First-principles data

Q: What does GFN1-xTB (tight binding) give for InGaN2 [#156] (uniaxially strained by -4.5% along [1-100])?
A: The atomic volume is 14.7 Å³ per atom.

Task: estimate the DFT-PBE result for Cr8GeSi13 [Cm].
Answer: atomic volume 12.9 Å³ per atom

Task: estimate the HSE06@PBE result for HfGeSi4N8 [I-4] (+1% uniaxial strain along [001]).
Answer: theoretical energy gap 3.91 eV

When Ba0.5Sr0.5TiO3 (alloy, Pm-3m) is measured, the electronic permittivity is 5.72 (298 K, square of refractive index, film deposited at 40% OMR, refractive index squared) and the refractive index is 2.45 (film, at 470 nm, 298 K).
Task: estimate the DFT-PBE result for BaSrTi2O6 [Amm2] (-4.5% uniaxial strain along [001]).
Answer: direction-averaged optical dielectric constant 6.455 and polarization-averaged long-wavelength refractive index 2.541